Calculated properties

MgSiAs2O8 (space group Amm2), uniaxial strain ε = +2% along [010]; mBJ; electron band mass 0.50 m₀
HfNBr, sheet; PBE; average in-plane Young's modulus Y2D 143.5 N/m